Computed values

| formula | symmetry | system | functional | work function [eV] |
|---|---|---|---|---|
| Zr3O | P6_222 | (11-20) surface | r2SCAN | 3.97 |
| La2CuIn | Fm-3m | (321) surface | PBEsol | 2.99 |
| Cr3Mn2 | I4/mmm | (001) surface | r2SCAN+rVV10 | 3.59 |
| HfCoNi4 | F-43m | (100) surface | r2SCAN | 4.69 |